Simulation summary

Task: estimate the r²SCAN+rVV10 result for W2Mo2O11Cl2 (C2, no. 5).
Answer: incompressibility 42 GPa

Task: estimate the r²SCAN+rVV10 result for Heusler Ni2MnSn (Fm-3m, no. 225).
Answer: incompressibility 159 GPa

Task: estimate the r2SCAN result for FeIr (Pm-3m, no. 221).
Answer: incompressibility 258 GPa

Task: estimate the r2SCAN result for HfNbNi6 (P-6m2, no. 187).
Answer: incompressibility 216 GPa

Q: What does r²SCAN+rVV10 give for NaAl2F7 (Pmmn, no. 59)?
A: The incompressibility is 62 GPa.

Task: estimate the r²SCAN+rVV10 result for Mg6O6S (P2, no. 3).
Answer: incompressibility 88 GPa

Q: What does r2SCAN give for CaSiB3 (Cmmm, no. 65)?
A: The incompressibility is 121 GPa.

Q: What does PBE give for TmPt3 (Pm-3m, no. 221)?
A: The incompressibility is 180 GPa.